DFT results

Crystal, Case, Functional, Remark, Eigenvalue of the ¹³⁹La hyperfine interaction tensor with the smallest absolute value [MHz], Intermediate-magnitude principal value of the ¹³⁹La hyperfine tensor [MHz], Eigenvalue of the ¹³⁹La hyperfine interaction tensor with the largest absolute value [MHz]
A-lanthanum oxide, "O_i–Y_La complex, charge -1, spin 1/2, about Cs symmetry, nucleus: La with 7 O at 2.35 to 2.73 Å, 3.93 Å from the atom with the most spin", HSE06 hybrid DFT, this charge is never the stable one; the isotropic part lacks core polarization, 12.3, 12.8, 44.1